DFT results

Within r2SCAN+rVV10 with HSE06 band edges, hexagonal BN(0001) with a CaWO4(101) overlayer is found to have a hole barrier from CaWO4 into BN of -0.267 eV and an electron barrier from BN into CaWO4 of -0.203 eV.
Within r2SCAN+rVV10 with HSE06 band edges, MgSe(100) with a ZnTe(100) overlayer is found to have a hole barrier from ZnTe into MgSe of 1.10 eV and an electron barrier from MgSe into ZnTe of 0.598 eV.